Simulation summary

Within TASK, a near-interface hydrogen interstitial in a-Al2O3/ML-MoS2 (0.4 Å into the monolayer MoS2 from interface 2, bonded to 1 S at charge +1, bonded to 1 S at charge -1) (remark: one site in one model; the same calculation in HSE06 missed its lab check) is found to have a trap energy above the valence band of 1L MoS2, +1/0 transition of 1.56 eV and a trap energy above the valence band of 1L MoS2, 0/-1 transition of 1.69 eV.

Within HSE06+D3(BJ), a near-interface hydrogen interstitial in a-HfO2/ML-MoS2 (0.5 Å inside a-HfO2 from interface 2, coordinated by 1 O (q = +1) or 1 Hf (q = -1)) (remark: one site in one model; one charge is only metastable; this method missed its lab check) is found to have a trap energy above the valence band of 1L MoS2, +1/-1 transition of 3.13 eV, an EC − ε(+1/-1) for monolayer MoS2 of -1.01 eV, a defect level (+1/-1) above EV of a-HfO2 of 4.04 eV and a trap level (+1/-1) below EC of a-HfO2 of 1.51 eV.